DFT results

Formula & Case & Functional & Shortest interfacial C–Rh bond, adsorbate C to surface Rh [Å] & Shortest interfacial H–Rh bond, adsorbate H to surface Rh [Å] & Longest C-H bond length in the adsorbate [Å] \\
\hline
CH2 adsorbed on Rh(111) precovered with 1.3 hfac per nm² & 1.57 nm² cell, hfac: hexafluoroacetylacetonate & rev-vdW-DF2 & 2.02 & 1.84 & 1.19 \\